First-principles data

With PBEsol, we obtain for the Ti-Nb-Al compound TiNbAl6 [Cmme, no. 67] a volume of 15.7 Å³/atom.